{"formula": "NaInW2O8", "sg": "P2/c", "xc": "PBE0", "formation enthalpy [eV/atom]": -2.1}
{"formula": "CuIn2LiSe4", "sg": "I-4", "xc": "r²SCAN+rVV10", "formation enthalpy [eV/atom]": -0.8}
{"formula": "AsSc5Se5", "sg": "C2/m", "xc": "isotropic Eliashberg theory in r²SCAN", "r2SCAN superconducting transition temperature from isotropic Eliashberg theory including any spin-orbit correction [K]": 0.0}
{"formula": "AsCuGeTe", "sg": "Pca21", "xc": "r²SCAN+rVV10", "direction-averaged CLTE at 300 K (full QHA with r2SCAN) [10⁻⁶/K]": 9.6, "percentage of the positive CTE contribution offset by negative-Grüneisen modes at 300 K (r2SCAN) [%]": 5, "minimum principal CTE α_min at 300 K (r2SCAN) [10⁻⁶/K]": 5.6, "largest principal value of the r²SCAN thermal expansion tensor at 300 K [10⁻⁶/K]": 11.5, "linear CTE along the least expanding axis at 300 K calculated with r2SCAN including van der Waals interactions [10⁻⁶/K]": 5.6}
{"formula": "NSi3V5", "sg": "P63/mcm", "case": "(21-32)-oriented surface", "xc": "r²SCAN", "γ_surf [J m⁻²]": 2.5}
{"formula": "HgS2Zn", "sg": "P-4m2", "xc": "r²SCAN+rVV10", "largest principal value of the r2SCAN BTE lattice thermal conductivity tensor at 300 K [W/m-K]": 2.76}
{"formula": "Sr2Au3As", "sg": "Imm2", "case": "(121) surface", "xc": "r²SCAN", "γ_surf [J m⁻²]": 0.7}
{"formula": "Mn2FeTaO6", "sg": "R3", "xc": "r²SCAN", "formation enthalpy [eV/atom]": -2.3}